According to HSE06 on r2SCAN geometries, an In atom inserted into amorphous SiOCN containing 11% H (EF halfway between the valence and conduction band edges) (remark: not checked against measurements; the glass is a bond-switching model) has a most stable charge state of 1 e.
At the PBEsol on r2SCAN geometries level, an Cu atom inserted into amorphous Ga₂O₃ (EF halfway between the valence and conduction band edges) (remark: not checked against measurements; a learned potential made the glass) shows a most stable charge state of 2 e.
According to PBEsol on r2SCAN geometries, one Sn interstitial in FSG (SiOF) with 7% F (EF halfway between the valence and conduction band edges) (remark: not checked against measurements; the glass is a bond-switching model) has a most stable charge state of 1 e.
According to DD-PBE0 on r2SCAN geometries, a single Cd atom inserted into an organosilicate glass network (SiCOH) with a 2:3 ratio of methyl groups to Si atoms (EF halfway between the valence and conduction band edges) (remark: not checked against measurements; the glass is a bond-switching model; no lower charge was tried) has a most stable charge state of 0.00 e.